Computed values

[r²SCAN with HSE06 band edges] Sr2TiO3F2 in P4/nmm, Li on Sr's site, site 2c at 0.25 0.25 0.4, in the growth that favours it most (remark: further charges may be stable): formation energy (EF = Eg/2) = -0.62 eV